{"compound": "hydroxylated (101) face of α-cristobalite SiO2 with 4.9 OH nm⁻² present as single silanols", "system": "band of the Si-O stretch of OH bonded to Hf and Si (one mode per cell) at the reacting site before the step O-HfCl3* + O → O-HfOCl2* + Cl (earlier: HfCl4 binds at O-H and loses Cl as HCl), supercell cross-section 1.6 nm²", "method": "DFT (PBEsol)", "remark": "such values missed their lab check in r2SCAN+rVV10; less sure, as it couples to atoms that were held", "ν̃_harm [cm-1]": 807}
{"compound": "zinc-blende AlAs", "space_group": "F-43m", "system": "O on As's site next to interstitial H, charge +2, Cs symmetry, local vibrational mode: the 4th highest of 7", "method": "DFT (r2SCAN)", "mode kinetic energy fraction on the defect O": 0.68, "fraction of the mode's kinetic energy on an Al atom 1.93 Å from the defect's O (larger fraction of 2 such atoms)": 0.12, "KE(Al)/KE(mode) for Al at 1.93 Å from defect O (lower ratio of 2 such atoms)": 0.12, "mode kinetic energy fraction on the defect H": 0.02, "vibration angle of the defect's O atom from a ⟨110⟩ direction [degrees]": 0}